First-principles data

## ordered Ta0.5Nb0.5 in #227
rev-vdW-DF2 results
formation energy: 0.00 eV/atom

## Hf2NbAg in P4/mmm
LDA results
formation energy: -0.06 eV/atom

## MnSTe in #216
LAK results
remark: doubtful: it includes the strain energy of another functional's geometry
formation energy: -0.10 eV/atom

## Al2MoNi3 in #123
BEEF-vdW results
formation energy: -0.42 eV/atom

## TiNi2Si2 in P4/mbm
r²SCAN results
formation energy: -0.50 eV/atom

## NbCu2 in I4/mmm
PET-OMat-S (machine-learned potential) results
formation energy: 0.08 eV/atom

## BaSr3ZnAu in Pmm2
AM05 results
remark: doubtful: it includes the strain energy of another functional's geometry
formation energy: -0.17 eV/atom

## ordered Zn0.5Hg0.5Se0.25S0.75 in #1
r²SCAN+rVV10 results
formation energy: -0.52 eV/atom